Calculated properties

compound & theory & remark & activation barrier from the separately adsorbed reactants [eV] \\
\hline
reaction MoBr4* + Si* → MoBr3* + SiBr* on Mo/Si-terminated tetragonal MoSi2(110) & r²SCAN+rVV10//rev-vdW-DF2 & the same calculation in rev-vdW-DF2 missed its lab check & 1.11 \\
surface step Rh(CH2CHCHCH2)* + O* → Rh(CH2CHCCH2)* + OH* on the (111) face of rhodium & optB88-vdW//rev-vdW-DF2 & the same calculation in rev-vdW-DF2 missed its lab check & 1.45 \\